Compound; Method; Shortest film–substrate distance [Å]; Interfacial dipole [eV]
cubic ZrB12(111)/orthorhombic RuP2(010) interface; r2SCAN+rVV10; 1.88; 0.22